| Crystal | Symmetry | Functional | Average Bader volume of Ba [Å³] | Average Bader volume of Ga [Å³] | Average Bader volume of Sn [Å³] |
|---|---|---|---|---|---|
| BaGaSn | P63/mmc | DFT (r2SCAN) | 29.9 | 27.2 | 38.6 |